Calculations on Fe₃Co₃Ni [I4mm, No. 107] (-2.4% equibiaxial strain in (110)) with r²SCAN yield an out-of-plane strain normal to (110) of 4.053 %.
Calculations on cupric oxide [P4₂/mmc, No. 131] (+1.5% equibiaxial strain in (110)) with r²SCAN yield an out-of-plane strain normal to (110) of -2.785 %.